Calculated properties

hafnon (hafnium(IV) silicate), In_Hf defect | DFT-r2SCAN (remark: this charge state isn't settled) | shortest In–O bond length, q = -3 2.16 Å | In displacement from the ideal lattice site, charge state -3 0.16 Å
gaseous InF3(C2H4) | PBE0-D3(BJ) | total dipole moment 4.59 D | HOMO energy, E_HOMO -9.97 eV | computed E_gap (HOMO-LUMO) 7.72 eV | E_ZPE 152.9 kJ mol⁻¹ | standard molar entropy at 298 K 417 J/(mol K) | wavenumber of the strongest IR-active mode in the harmonic approximation 606 cm^-1
pristine bixbyite Sc₂O₃(111) surface, reaction Sc* + 3 Hacac(g) → Sc vacancy holding 3 H + Sc(acac)3(g) at a top Sc atom (originally bonded to 5 O), 1.67 nm² cell | HSE06-D3(BJ)//r2SCAN+rVV10 (remark: r2SCAN+rVV10 missed its lab check on which materials etch; the last uptake includes an O atom's return to its site) | overall energy of reaction per atom etched -1.27 eV
H₂O₂-mediated Nb–O bond scission in the Nb₂O₅ model cluster NbO(OH)₂-ONbO(OH)₂ in water without cleavage of the etchant's O–O bond, 3 further explicit waters, etchant at 1 mol/L, a path on which the metal first binds the new group | r2SCAN-D4/SMD//B3LYP-D4 (remark: this method missed its lab check; in ωB97M-V/SMD it lies below a neighboring minimum, so is no barrier from that side; includes the metal's uptake of water; the metal may hold too few waters; forms with a further bridge, which can be much lower, were left out) | Gibbs energy of activation Δ‡G for TS1 measured from the isolated reactants (formation of the Nb-O bond, 25 °C) -4.9 kJ mol⁻¹ | relative Gibbs energy of TS3 at 25 °C (Nb-O bond formation and H transfer, separated reactants = 0) -32.3 kJ mol⁻¹
In-Ga-Zn oxide (amorphous, 1:1:2 metal atomic ratio), O atom (neighbours Zn at 1.94 Å (which has 5 O), Zn at 1.99 Å (4 O), Ga at 2.11 Å (6 O), In at 2.15 Å (5 O); 2.35 Å from the defect) with the most spin in its sphere at interstitial H (charge 0; as H on metal; nearest metals Zn at 1.7 Å, Zn at 1.7 Å, Ga at 2.7 Å, Zn at 3.1 Å and In at 3.2 Å) | DFT-r2SCAN (remark: a learned potential made the glass; the structure isn't a minimum in HSE06; this form is never the stable one in HSE06) | spin-up minus spin-down s-electron count in the atomic PAW sphere 0.006 electrons | p-orbital spin population in the atom's PAW sphere 0.168 electrons
aqueous conversion of [In(NO3)(H2O)5]²⁺ (octahedral, singlet, ligand bound by 1 O) to [In(NO3)(H2O)6]²⁺ (capped trigonal prismatic, singlet, ligand bound by 1 O), balanced by liquid water; ligand, in any protonation state: nitrate | PBE0-D3(BJ)/SMD//B3LYP-D4 with no outer waters (remark: not checked against measurements) | change in standard Gibbs free energy at 25 °C 17.7 kJ mol⁻¹
cubic NaCl-structured Al₀.₇₅Sc₀.₂₅N with anion-site O (12.5% of anion sites) compensated by cation-site vacancies (4.17% of cation sites), stress-free, one quasi-random Al34Sc12N42O6 cell | r2SCAN+rVV10 | V per cation 18.07 Å3
Au(111) with 5.2 Cl per nm² on its terrace, etch step *AuCl + *Cl → AuCl2(g) (the Au is an adatom, and takes Cl from the terrace), 1.16 nm² cell | r2SCAN+rVV10 (remark: not checked against measurements) | activation energy 0.19 eV | Ea,rev (from the adsorbed products) 1.01 eV
gas-phase dissociative electron attachment e⁻ + NMe2Pr → CH3NCH2CH2CH3⁻ + CH3, parent molecule: N,N-dimethylpropylamine | CCSD(T)//ωB97X-D3(BJ) (remark: not checked against measurements) | thermochemical onset at 0 K 2.60 eV
Cl-for-Al substitution at the Σ5 (210)[001] symmetric tilt grain boundary in NiAl of CsCl type, solute replacing Al at 3.5 Å from the GB plane, coverage of 1 atom per 0.73 nm² | DFT-r2SCAN (remark: not checked against measurements) | segregation energy relative to a substitutional site in bulk NiAl (negative = favorable segregation) -0.21 eV
bcc W Σ3[11̄0](778̄)/(1̄1̄4) ATGB | RPBE (remark: the same calculation in r2SCAN missed its lab check) | excess energy of the grain boundary per unit area 1.126 J m⁻²
rutile TiO₂/SnO₂ (001) superlattice, 3 and 3 cation planes in turn, stress-free, space group Amm2, the ideal rutile cell's axes a ≤ b, single domain at 0 K and fixed strain | DFT (LDA) (remark: the same calculation in r2SCAN+rVV10 missed its lab check; the cell is polar, so this may be a frozen ferroelectric's response; undoped rutile TiO2 comes out much too soft) | isotropic average of the static dielectric tensor 64.4 | zero-frequency relative permittivity along the layer normal 24.6 | static εr (E ∥ a) 84.3 | static κ along the b axis 84.3 | static dielectric constant along c 24.6
HfCl₄ on the bare (110) surface of rutile SnO₂, coverage 0.78 per nm², reacted: split into HfCl3 (on O and Sn) and Cl (on Sn), 1 Hf-Cl bond opened | rev-vdW-DF2//r2SCAN+rVV10 (remark: not checked against measurements; depends on the slab's thickness; other products may be lower) | reactive adsorption energy from the gas (negative if exothermic) -3.48 eV
bixbyite indium sesquioxide, Mn_In defect, charge +1, spin 3/2, on the In site with 6 O at a mean 2.18 Å, about S6 symmetry, nucleus: O with 4 In at 2.11 to 2.23 Å, 4.02 Å from the atom with the most spin, mean of 6 alike | r2SCAN on HSE06 geometries | e²qQ/h for ¹⁷O 1.61 MHz | Voronoi spin population of the atom 0.000 electrons
4H-SiC (P63mc), vacancy of C next to a vacancy of C, 4H polytype, charge -1, spin 1/2, on the quasi-cubic site of C and the quasi-cubic site of C, about C1 symmetry, nucleus: Si with 2 C at 2.14 to 2.16 Å and 3 Si at 2.33 to 2.45 Å, 3.91 Å from the atom with the most spin | r2SCAN on HSE06 geometries (remark: the isotropic part lacks core polarization) | ²⁹Si Fermi contact term -77.1 MHz | axial spin-dipolar term b of the ²⁹Si A-tensor (A∥ = a_iso + 2b) -1.50 MHz
Cu_2/α-cristobalite SiO₂(101), F coverage 4.9 per nm², lowest form found, unreacted with the surface | r2SCAN+rVV10 (remark: this method missed its lab check) | energy released per atom when isolated adatoms aggregate into the cluster (positive if exothermic) 1.23 eV | reaction energy for cluster(N) → cluster(N−1) + isolated adatom, all adsorbed 2.47 eV | energy per atom relative to the bulk metal 2.67 eV | cohesive energy per atom of the adsorbed cluster, including its bonding to the surface, vs. free atoms (positive = bound) 1.46 eV